Computed values

| Compound | Symmetry | Method | Result |
|---|---|---|---|
| Ru2La3Ge7 | Cmmm, #65 | r2SCAN | mean net atomic charge of La from Bader analysis 1.50 e; mean net atomic charge of Ru from Bader analysis -0.79 e; mean net atomic charge of Ge from Bader analysis -0.42 e |
| BaMg12Au6 | R-3m | r2SCAN | mean net atomic charge of Ba from Bader analysis 1.28 e; mean net atomic charge of Mg from Bader analysis 1.42 e; mean net atomic charge of Au from Bader analysis -3.06 e |
| Ag5Zn2Ga12 | C2/m | r2SCAN | mean net atomic charge of Ag from Bader analysis -0.39 e; mean net atomic charge of Zn from Bader analysis 0.16 e; mean net atomic charge of Ga from Bader analysis 0.14 e |
| MgPtGe2 | Cmcm | r2SCAN | mean net atomic charge of Mg from Bader analysis 1.62 e; mean net atomic charge of Pt from Bader analysis -1.59 e; mean net atomic charge of Ge from Bader analysis -0.01 e |
| PbBaSiS4 | P21/m, #11 | r²SCAN+rVV10 | mean net atomic charge of Ba from Bader analysis 1.53 e; mean net atomic charge of Pb from Bader analysis 1.15 e; mean net atomic charge of Si from Bader analysis 2.71 e; mean net atomic charge of S from Bader analysis -1.35 e |
| FeCsBr4 | Pnma, #62 | r²SCAN+U+rVV10 | mean net atomic charge of Cs from Bader analysis 0.88 e; mean net atomic charge of Fe from Bader analysis 1.42 e; mean net atomic charge of Br from Bader analysis -0.57 e |
| PdLaBN | P4/nmm, #129 | r2SCAN | mean net atomic charge of La from Bader analysis 1.72 e; mean net atomic charge of Pd from Bader analysis -0.42 e; mean net atomic charge of B from Bader analysis 0.80 e; mean net atomic charge of N from Bader analysis -2.10 e |
| In2ZnBa5 | Pbam, #55 | r2SCAN | mean net atomic charge of Ba from Bader analysis 0.95 e; mean net atomic charge of Zn from Bader analysis -1.40 e; mean net atomic charge of In from Bader analysis -1.67 e |
| Ti4Co5Al | P4/mmm | r2SCAN | mean net atomic charge of Ti from Bader analysis 1.34 e; mean net atomic charge of Co from Bader analysis -1.39 e; mean net atomic charge of Al from Bader analysis 1.59 e |
| Ga3Pd5Y2 | Cmc21, #36 | r2SCAN | mean net atomic charge of Y from Bader analysis 1.74 e; mean net atomic charge of Pd from Bader analysis -0.80 e; mean net atomic charge of Ga from Bader analysis 0.18 e |
| C13H12BF2N3 | P-1, #2 | r²SCAN+rVV10 | mean net atomic charge of C from Bader analysis 0.14 e; mean net atomic charge of H from Bader analysis 0.07 e; mean net atomic charge of B from Bader analysis 2.42 e; mean net atomic charge of N from Bader analysis -1.11 e; mean net atomic charge of F from Bader analysis -0.86 e |
| Pd4Au3Zn | I4/mmm | r2SCAN | mean net atomic charge of Pd from Bader analysis -0.04 e; mean net atomic charge of Au from Bader analysis -0.16 e; mean net atomic charge of Zn from Bader analysis 0.62 e |
| Nb2MoSb | Ama2 | r2SCAN | mean net atomic charge of Nb from Bader analysis 0.57 e; mean net atomic charge of Mo from Bader analysis -0.19 e; mean net atomic charge of Sb from Bader analysis -0.95 e |
| Sr4PSe2 | Cmcm, #63 | r²SCAN+rVV10 | mean net atomic charge of Sr from Bader analysis 1.38 e; mean net atomic charge of P from Bader analysis -2.10 e; mean net atomic charge of Se from Bader analysis -1.56 e |
| MoW2Te2Se2S2 | P3m1, #156 | r²SCAN+rVV10 | mean net atomic charge of W from Bader analysis 1.08 e; mean net atomic charge of Mo from Bader analysis 1.07 e; mean net atomic charge of Te from Bader analysis -0.31 e; mean net atomic charge of Se from Bader analysis -0.54 e; mean net atomic charge of S from Bader analysis -0.76 e |
| In2NiMg2 | I41/amd, #141 | r2SCAN | mean net atomic charge of Mg from Bader analysis 1.46 e; mean net atomic charge of Ni from Bader analysis -1.29 e; mean net atomic charge of In from Bader analysis -0.82 e |
| Ag(NH3)CN | Pbcm, #57 | r²SCAN+rVV10 | mean net atomic charge of Ag from Bader analysis 0.46 e; mean net atomic charge of C from Bader analysis 0.80 e; mean net atomic charge of N from Bader analysis -1.29 e; mean net atomic charge of H from Bader analysis 0.44 e |
| CrLi3F6 | C2/c, #15 | r²SCAN+U | mean net atomic charge of Li from Bader analysis 0.92 e; mean net atomic charge of Cr from Bader analysis 2.06 e; mean net atomic charge of F from Bader analysis -0.80 e |
| CeH2P2O6 | P-3m1, #164 | r²SCAN+rVV10 | mean net atomic charge of Ce from Bader analysis 2.60 e; mean net atomic charge of H from Bader analysis -0.56 e; mean net atomic charge of P from Bader analysis 3.67 e; mean net atomic charge of O from Bader analysis -1.47 e |
| Mn2NiIn | F-43m | r2SCAN | mean net atomic charge of Mn from Bader analysis 0.35 e; mean net atomic charge of Ni from Bader analysis -0.59 e; mean net atomic charge of In from Bader analysis -0.11 e |
| Nb5Te8 | P312 | r²SCAN+rVV10 | mean net atomic charge of Nb from Bader analysis 1.13 e; mean net atomic charge of Te from Bader analysis -0.70 e |
| YPt2In7 | I4/mmm | r2SCAN | mean net atomic charge of Y from Bader analysis 1.46 e; mean net atomic charge of Pt from Bader analysis -1.30 e; mean net atomic charge of In from Bader analysis 0.16 e |
| Ga2Ru3Mo | P4/mmm, #123 | r2SCAN | mean net atomic charge of Mo from Bader analysis 0.76 e; mean net atomic charge of Ru from Bader analysis -0.61 e; mean net atomic charge of Ga from Bader analysis 0.53 e |
| Na2Rb3I3Cl2 | I4/mmm, #139 | r²SCAN+rVV10 | mean net atomic charge of Rb from Bader analysis 0.83 e; mean net atomic charge of Na from Bader analysis 0.88 e; mean net atomic charge of I from Bader analysis -0.83 e; mean net atomic charge of Cl from Bader analysis -0.88 e |
| MoNF3 | P-1, #2 | r²SCAN+rVV10 | mean net atomic charge of Mo from Bader analysis 2.74 e; mean net atomic charge of N from Bader analysis -0.91 e; mean net atomic charge of F from Bader analysis -0.61 e |
| Ru2Mo | C2/m, #12 | r2SCAN | mean net atomic charge of Mo from Bader analysis 0.65 e; mean net atomic charge of Ru from Bader analysis -0.32 e |
| C11H8BrHgI2N3O | C2/m, #12 | r²SCAN+rVV10 | mean net atomic charge of Hg from Bader analysis 0.54 e; mean net atomic charge of C from Bader analysis 0.38 e; mean net atomic charge of O from Bader analysis -1.21 e; mean net atomic charge of N from Bader analysis -1.31 e; mean net atomic charge of H from Bader analysis 0.14 e; mean net atomic charge of I from Bader analysis -0.29 e |
| Sn3Zr5Mg | P63/mcm, #193 | r2SCAN | mean net atomic charge of Zr from Bader analysis 0.89 e; mean net atomic charge of Sn from Bader analysis -1.68 e |
| Sn4Zn3PtBa2 | P-4m2, #115 | r2SCAN | mean net atomic charge of Ba from Bader analysis 1.26 e; mean net atomic charge of Pt from Bader analysis -1.16 e; mean net atomic charge of Zn from Bader analysis -0.12 e; mean net atomic charge of Sn from Bader analysis -0.25 e |
| CoSc2TiO6 | R3 | r²SCAN+U | mean net atomic charge of Co from Bader analysis 1.40 e; mean net atomic charge of Sc from Bader analysis 2.11 e; mean net atomic charge of Ti from Bader analysis 2.35 e; mean net atomic charge of O from Bader analysis -1.33 e |
| Cs2CaCdBr6 | P-3m1 | r²SCAN+rVV10 | mean net atomic charge of Cs from Bader analysis 0.87 e; mean net atomic charge of Ca from Bader analysis 1.53 e; mean net atomic charge of Cd from Bader analysis 1.04 e; mean net atomic charge of Br from Bader analysis -0.72 e |
| Cs2CuSe2O8 | P-1, #2 | r²SCAN+U | mean net atomic charge of Cs from Bader analysis 0.92 e; mean net atomic charge of Cu from Bader analysis 1.26 e; mean net atomic charge of Se from Bader analysis 2.94 e; mean net atomic charge of O from Bader analysis -1.12 e |